* tetragonal ZrPt2In5 intermetallic in I4/mmm, no. 139: PET-OMat-S (machine-learned potential) volume 20.7 Å^3/atom
* orthorhombic cadmium mercury sulfide (CdHgS2) in Pmc21, no. 26: PBEsol energy relative to the ordered Pna21 structure -0.078 meV per atom
* orthorhombic Ti4Ni2Si3Ge in Amm2, no. 38: LAK (remark: doubtful: it includes the strain energy of another functional's geometry) formation enthalpy -0.63 eV/atom
* tetragonal Ta2Ni12AlGa intermetallic in I4/mmm, no. 139: PET-OMat-S (machine-learned potential) elastic stiffness coefficient c44 131.6 GPa, VRH Poisson's ratio 0.288, longitudinal sound speed in the polycrystalline material 5.748 km s⁻¹, polycrystalline transverse sound velocity 3.137 km s⁻¹, Debye characteristic temperature from elastic data 457.6 K
* hexagonal calcium mercury germanide (CaHgGe) in P63mc, no. 186: vdW-DF-C09 average DOS within approximately ±0.2 eV of the Fermi level 0.111 states/eV per atom
* SrCaSnPbTe4 in P2/m, +2% uniaxial strain along [010]: Hartree-Fock calculated minimum direct band gap 6.371 eV
* tetragonal copper gallium scandium sulfide (Cu2GaScS4) in I-4, no. 82: PBEsol calculated minimum direct band gap 1.557 eV
* rhombohedral barium osmium fluoride (BaOsF6) in R-3m, no. 166, at 10 GPa: LDA largest local spin magnetic moment μ_spin 1.520 μ_B
* tetragonal strontium manganese zinc phosphide (SrMnZnP) in P4/nmm, no. 129: PET-OMat-S (machine-learned potential) bulk modulus B0 51 GPa
* trigonal vanadium tin sulfide (VSn3S8) in P3m1, no. 156: r2SCAN+D3(BJ) average DOS within approximately ±0.4 eV of the Fermi level 0.231 states/eV per atom, degree of spin polarisation around EF 86.63 %, largest local spin magnetic moment μ_spin 1.399 μ_B
* orthorhombic CuAg5 intermetallic in Cmmm, no. 65, +3% biaxial strain in the (001) plane: r²SCAN lattice parameter a 4.148 angstrom, unit-cell parameter b 12.41 angstrom, unit-cell parameter c 3.854 angstrom, density 10.09 g/cm³, average nearest-neighbor distance 2.792 angstrom, minimum first-shell distance around Cu 2.771 angstrom
* trigonal barium strontium mercury antimonide (BaSrHg2Sb2) in P-3m1, no. 164, at 4 GPa: r²SCAN lattice parameter a 5.100 angstrom, unit-cell parameter c 7.782 angstrom, density 8.239 g/cm³, average nearest-neighbor distance 3.125 angstrom, minimum first-shell distance around Hg 2.980 angstrom, largest Hg–ligand distance in the first coordination shell 3.360 angstrom
* rhombohedral platinum selenide (PtSe2) in R-3m, no. 166: r2SCAN+rVV10 lattice parameter a 3.713 angstrom, unit-cell parameter c 33.27 angstrom, density 8.854 g/cm³, average nearest-neighbor distance 2.513 angstrom; vs experimental value: PtSe2 (P-3m1): density 9.53 g/cm³
* rhombohedral rubidium potassium zinc phosphide (Rb2K2ZnP2) in R-3m, no. 166, +3.6% uniaxial strain along [1-100]: r²SCAN volume 37.0 Å^3/atom
* tetragonal YHfPt2 intermetallic in P4/mmm, no. 123: MACE-MPA-0 (machine-learned potential) lowest ω_opt(Γ) (< 0 if imaginary) 57.16 cm^-1
* Hf3TiRu2 in Amm2: HSE06 (remark: doubtful: it includes the strain energy of another functional's geometry) formation enthalpy -0.59 eV/atom
* FeCu2 in P21/m: PBEsol (remark: not the ground state) average distance from the Cu site to its 12 nearest neighbors 2.525 angstrom
* tetragonal titanium rhodium nickel boride (Ti2Rh4Ni2B) in I4/mmm, no. 139: MACE-MPA-0 (machine-learned potential) bulk modulus B0 229 GPa
* orthorhombic tungsten boride (WB4) in Immm, no. 71, +2.25% shear strain between [100] and [010]: r²SCAN average nearest-neighbor distance 1.873 angstrom, minimum first-shell distance around B 1.790 angstrom, largest B–ligand distance in the first coordination shell 1.941 angstrom
* tetragonal ZrRhAl5 intermetallic in P4/mmm, no. 123, -2.4% biaxial strain in the (100) plane: LDA average DOS within approximately ±0.2 eV of the Fermi level 0.322 states/eV per atom, strain-induced change in total energy 18.32 meV per atom, mean in-plane stress σ∥ (positive = tensile) -7.639 GPa
* orthorhombic ZrNb2Pt intermetallic in Ama2, no. 40: PBEsol calculated band-gap energy 0.00 eV
* tetragonal Pd4Ni intermetallic in I4/mmm, no. 139: PET-OMat-S (machine-learned potential) formation enthalpy -0.01 eV/atom
* tetragonal cesium cadmium titanium oxide (Cs2CdTiO4) in I-4, no. 82: MACE-MPA-0 (machine-learned potential) isotropic shear modulus μ (Hill approximation) 5.31 GPa, VRH-averaged elastic modulus E 15.20 GPa, elastic stiffness coefficient c11 76.64 GPa, elastic stiffness coefficient c12 21.09 GPa, elastic stiffness coefficient c13 34.20 GPa, elastic stiffness coefficient c33 33.48 GPa
* cubic potassium strontium mercury antimonide (KSrHgSb) in P-43m, no. 215: r²SCAN hole effective mass (harmonic mean over directions) 0.427 m_e, isotropic shear modulus μ (Hill approximation) 17.07 GPa, VRH-averaged elastic modulus E 41.28 GPa, elastic stiffness coefficient c11 46.77 GPa, elastic stiffness coefficient c12 12.12 GPa